the Σ41 (540)[001] symmetric tilt grain boundary in fcc Ir was studied in r²SCAN + Landauer transport (remark: this method missed its lab check; may not be converged), where its specific resistance equals 0.311 fΩ m², its average reflection probability R equals 38.6 % and its Landauer conductance per unit area equals 1.243 ×10¹⁵ S/m².